Computed values

* hydroxylated monoclinic ZrO2(001), with 7.5 bridging OH per nm², etch step *Zr + *OH + HCl(g) → *Zr-Cl + H2O(g) (HCl turning OH into H2O), supercell cross-section 1.07 nm²: rev-vdW-DF2//r2SCAN+rVV10 (remark: not checked against measurements; a better way to the gas may need less) desorption energy of the gaseous product 1.01 eV
* C₂H₆* → 2 CH₃* on Ru(101̄1): harmonic transition-state theory on r2SCAN+rVV10//rev-vdW-DF2 (remark: the same calculation in rev-vdW-DF2 missed its lab check on barriers; only an estimate, as no saddle converged) log10 of the forward rate constant in s⁻¹ (200 °C) -4.1, log10 of the forward rate constant in s⁻¹ (300 °C) -1.1, log10 of the forward rate constant in s⁻¹ (400 °C) 1.0, log10 of the backward rate constant in s⁻¹ (300 °C, per site at unit coverages) -9.6, log10 of the reaction probability per collision from the gas (300 °C) -11.6
* polar o-ZrO₂ with 6.25% of the cations replaced by Pb and 3.12% of the O sites left vacant as compensation, zero external stress, random alloy modelled by one Zr₃₀Pb₂O₆₂ SQS: HSE06 on r2SCAN+rVV10 geometries (remark: not checked against measurements) calculated band gap (counting any defect levels) 3.93 eV
* polar o-ZrO₂ with 18.8% of the cations replaced by Gd and 4.69% of the O sites left vacant as compensation, zero external stress, random alloy modelled by one Zr₂₆Gd₆O₆₁ SQS: r2SCAN+rVV10 (remark: the polar phase is strongly distorted; a more distorted form of the stress-free polar phase is lower) effective coordination number of Gd 6.4, mean bond length of Gd 2.310 Å, effective coordination number of Zr 6.5, mean bond length of Zr 2.144 Å, effective coordination number of O 3.4, mean bond length of O 2.164 Å
* clean (100) surface of silicon with p(2×2) ordering of buckled dimers, C atom (bonded to 2 H and 2 C; 3.0 Å above the adsorbate-free surface's top heavy atom) of intact adsorbed BuSH, adsorbed at a surface density of 0.85 × 10¹⁴ per cm²: PBEsol ΔSCF on r2SCAN+rVV10 geometries (remark: its lab check passed, but had no case like this) core-level C 1s binding energy (from the vacuum level of the adsorbate-free surface, calibrated to one measured line) 290.42 eV
* tetragonal LaPd₂Ge₂ [I4/mmm, No. 139], after r2SCAN structural relaxation: r2SCAN + spin-orbit coupling product ρλ of resistivity and mean free path (constant mean free path, along a) 15.5 ×10⁻¹⁶ Ω m², product ρλ of resistivity and mean free path (constant mean free path, along c) 8.90 ×10⁻¹⁶ Ω m², product ρλ of resistivity and mean free path (constant mean free path, from the conductivity's mean over directions) 12.4 ×10⁻¹⁶ Ω m²
* aqueous reaction in which the HO₂⁻ anion oxidizes the silicon–germanium bond of the SiGe model cluster SiH(GeH₃)(SiH₃)-GeH₃, 3 additional explicit water molecules, 1 M etchant, stepwise oxidation: ωB97M-V/C-PCM//B3LYP-D4 (remark: this method missed its lab check; the change with temperature is unreliable; ωB97M-V's barriers for Ge and SiGe are far above those from measured etch rates) log10 of the Eyring rate per bond in s⁻¹ (80 °C, 1 mol/L of etchant) 4.8
* gaseous Ir(MeCp)(CO), name: carbonyl(methylcyclopentadienyl)iridium: PBE0-D3(BJ)//ωB97X-D3(BJ) (remark: the singlet is spin-contaminated, so the true gap may differ much; a ground state's spin is unsure) electronic energy of the singlet relative to the triplet 0.06 eV
* (In, Y)-codoped w-AlN with In on 4.17% and Y on 4.17% of cation sites, zero external stress, random alloy modelled by one Al₄₄In₂Y₂N₄₈ SQS: DFT-r2SCAN (remark: not checked against measurements) lattice constant a 3.156 Å, lattice constant c 5.037 Å
* tetragonal Ta₃B₂ [P4/mbm, No. 127]: DFT-r2SCAN (remark: not checked against measurements) share of the Fermi surface area (open sheets) 78 %, share of the Fermi surface area (closed hole pockets) 18 %, share of the Fermi surface area (closed electron pockets) 3 %
* gas-phase reaction TiMe(NMe2)3 → TiMe(NMe2)2 + NMe2: r2SCAN-D4//PBE0-D3(BJ) (remark: not checked against measurements) bond dissociation enthalpy at 298 K 334.3 kJ/mol
* hydrolytic Si–N scission mediated by aqueous NH₃ in a Si(OH)₃-NH₂ cluster representing silicon nitride, microsolvated by 3 extra waters, 1 mol/L etchant, associative route: DLPNO-CCSD(T)/CBS//B3LYP-D4 plus ωB97M-V/SMD solvation (remark: this method missed its lab check) Gibbs energy of the reactant complex relative to the separated reactants (25 °C) 33.5 kJ/mol, Gibbs energy of the first transition state relative to the separated reactants (Si-O forms and H transfer, 25 °C) 49.8 kJ/mol, Gibbs energy of the first intermediate relative to the separated reactants (adduct, 25 °C) 23.6 kJ/mol, Gibbs energy of the second intermediate relative to the separated reactants (adduct, 25 °C) 0.2 kJ/mol, Gibbs energy of the third transition state relative to the separated reactants (Si-N breaks, 25 °C) 13.0 kJ/mol, Gibbs energy of the product complex relative to the separated reactants (25 °C) -33.4 kJ/mol
* gas-phase EI fragmentation pathway ZrCl₃(NCO) + e⁻ → ZrCl₂(NCO) + Cl⁺ + 2e⁻: B2GP-PLYP-D3(BJ)//ωB97X-D3(BJ) (remark: not checked against measurements) thermochemical threshold energy at 0 K 17.88 eV
* amorphous InGaZnO₄, O atom (neighbours Ga at 1.91 Å (which has 5 O), In at 2.16 Å (5 O), In at 2.17 Å (5 O), In at 2.22 Å (6 O)), quenched, defect-free, sample ID 4: LAK ΔSCF on r2SCAN geometries (remark: not checked against measurements; a learned potential made the glass) core-level O 1s binding-energy shift (relative to its element's mean in the defect-free film) 0.15 eV
* a-HfO₂ between two TiN(001) contacts (5.2 extra O/nm²), O atom (bonded to 1 H at 0.97 Å, 1 Ti at 2.20 Å and 2 Hf at 2.33 to 2.35 Å; bonded to the added H; 2.1 Å into the amorphous HfO2 from the electrode's outer plane) at H on O's site (2.6 Å into the amorphous HfO2 from the electrode's outer plane) in a stack: r2SCAN ΔSCF (remark: atoms' shifts narrowly missed their lab check; one small model of the interface; the stack has a lower, rebuilt form; atoms move off their sites; the shift's zero is unsure by a few tenths of an eV) core-level O 1s binding-energy shift (relative to the mean line 3 to 5.5 Å from the metal in the amorphous HfO2 without the defect) 1.86 eV
* (2̄ 2 7)//(5̄ 5 3) asymmetric tilt boundary between CsCl-type RuAl grains misoriented by 45.0° about [110]: PBEsol + Landauer transport (remark: the same calculation in r2SCAN missed its lab check on pure metals' clean boundaries; a lower structure may exist) specific resistance 1.38 fΩ m², mean electron reflection probability (incident from the (-2 2 7) grain) 64.4 %, mean electron reflection probability (incident from the (-5 5 3) grain) 65.8 %, Landauer conductance per area 0.4727 ×10¹⁵ S/m²
* gas-phase OH⁺ formation via e⁻ + SnH₃(OH) → SnH₃ + OH⁺ + 2e⁻: B2GP-PLYP-D3(BJ)//ωB97X-D3(BJ) (remark: not checked against measurements) thermochemical threshold energy at 0 K 16.77 eV
* P21/c monoclinic ZrO₂ with 6.25% Al and 6.25% Y cation-site substitution and 3.12% compensating O-site vacancies, zero external stress, random alloy modelled by one Zr₂₈Al₂Y₂O₆₂ SQS: r2SCAN+rVV10 (remark: not checked against measurements; a more distorted form of the stress-free polar phase is lower) energy relative to the polar Pca21 phase -36.8 meV per formula unit
* amorphous In-Ga-Zn oxide (In:Ga:Zn = 1:1:4), O atom (bonded to 1 In and 2 Zn; 2.75 Å from the defect) at interstitial H (charge +1; as a hydroxyl; nearest metals Ga at 2.5 Å, Zn at 2.5 Å, Zn at 2.6 Å, Zn at 2.7 Å and In at 2.8 Å): LAK on r2SCAN geometries (remark: such values missed their lab check; a learned potential made the glass) quadrupole coupling C_Q of ¹⁷O 4.24 MHz
* cassiterite (SnO₂), silver substitutional on tin: DD-RSH-CAM (remark: less sure for a partly filled d or f shell; the host's gap may be too wide) transition level above valence band (+1/0) 1.46 eV, transition level below conduction band (+1/0) 2.68 eV, transition level above valence band (0/-1) 1.85 eV, transition level below conduction band (0/-1) 2.29 eV, transition level above valence band (-1/-2) 3.45 eV, transition level below conduction band (-1/-2) 0.69 eV
* gas-phase ion-pair formation e⁻ + MgH(NEtMe) → Mg(NEtMe)⁺ (rearranged) + H⁻ + e⁻: CCSD(T)//ωB97X-D3(BJ) (remark: not checked against measurements) thermochemical threshold energy at 0 K 8.88 eV
* self-trapped holes (a peroxide at charge +2) in amorphous Ga-Zn oxide (Ga:Zn = 1:2), on atoms within a few Å of an O site at the top of the valence band, originally bonded to Ga at 1.82 Å, Zn at 1.90 Å, Zn at 1.92 Å: HSE06 (relaxed in HSE06) (remark: a learned potential made the glass; not checked against measurements, and a related check on crystals missed; one site in one model) effective correlation energy U -0.85 eV
* clean Si(001)-(2×1) capped with a single atomic layer of As, reaction Sb2(g) → Sb2* (adsorption of a growth species), periodic surface cell, 2.36 nm²: rev-vdW-DF2//r2SCAN+rVV10 (remark: not checked against measurements; includes a rearrangement of the surface) adsorption energy (negative if bound) -2.39 eV
* second intermediate in the aqueous oxidation of the Si-Ge bond of SiH(GeH3)(OH)-GeH3 (a cluster model of SiGe) by peracetic acid, 3 further explicit waters, etchant at 1 mol/L, multistep oxidation; at this point: adduct: ωB97M-V/SMD//B3LYP-D4 Si-Ge Wiberg bond order (bond to the leaving group) 0.96, intrinsic atomic orbital charge on the central Si 0.69 e, intrinsic atomic orbital charge on the leaving Ge 0.22 e